{"compound": "molybdenum ditelluride", "system": "two-dimensional crystal, +2.4% biaxial strain in its plane", "method": "GGA-PBEsol", "lowest optical phonon at the zone centre (negative if imaginary) [cm⁻¹]": 116.6}